First-principles data

r2SCAN meta-GGA run on orthorhombic CuHgSI(010) slab (#33), 12.5 Å slab finished: specific surface energy = 0.3 J/m^2